Simulation summary

With PBEsol, we obtain for AlBiO4 [Cmmm] a heat of formation of -1.73 eV per atom.
With HSE06, we obtain for neutral Si on the Zr site (SiZr) in ZrTi2SiO8 [Cmmm, No. 65] (48-site supercell, all Δμ = 0 relative to the elemental phases) (remark: doubtful: it includes the strain energy of another functional's geometry) an E_f of 3.21 eV.
Calculations on the Co2PtNi8 (001) surface [C2/m, No. 12] (16.1 Å slab) with r2SCAN yield a magnetic moment of 0.92 μB per atom.
Calculations on an Ag dopant on a Cu site (AgCu) in Sc4PtCu2Al [R-3m, No. 166] (1 out of 8) with optB86b-vdW (remark: doubtful: it includes the strain energy of another functional's geometry) yield an energy of substitution of 0.01 eV.
With B3LYP, we obtain for neutral Cr on the Mg site (CrMg) in MgScCrS4 [Imma, No. 74] (supercell of 28 atoms) a calculated widest gap in the density of states around EF of 1.661 eV, a calculated energy gap between occupied and unoccupied states of 1.661 eV, a net spin magnetic moment per cell of 16 μB and a highest spin moment of any atom of 3.422 μB.
Calculations on the (11-20) facet of chromium diboride (CrB2) [R-3m, No. 166] (7.2 Å slab) with PBEsol yield a magnetic moment of 0.16 μB per atom.
With r2SCAN, we obtain for Ni5Si2 [Cccm] a lattice parameter along the a axis of 5.656 Å, a lattice constant b of 11.02 Å and a unit-cell parameter c of 4.866 Å.
Calculations on a Pb dopant on a Tl site (PbTl) (site 1 of 2) in ordered K0.5Na0.5TlBr2 [P2/m, No. 10] (1 out of 8) with BLYP (remark: doubtful: it includes the strain energy of another functional's geometry) yield an energy of substitution of 1.72 eV.